In$_{15}$FeSe$_{16}$ [No. 156] was studied in r2SCAN+D3(BJ), where its lattice parameter a equals 8.026 Å and its unit-cell parameter c equals 16.90 Å. The (110) surface plane of Ir$_{4}$Pt$_{5}$ [No. 139] (11.7 Å film) was studied in DFT-HSE06, where its D(E) averaged from about 0.2 eV below to about 0.2 eV above E$_{F}$ equals 1.057 states/eV per atom.